1. PbCdAgNaO4 [I-4]: SevenNet-l3i5 (machine-learned potential) lowest optical phonon at the zone centre (negative if imaginary) 44.17 cm⁻¹
2. tetradymite (Bi2Te2S), under +3.6% shear between [11-20] and [0001]: BEEF-vdW lowest optical phonon at the zone centre (negative if imaginary) 31.75 cm⁻¹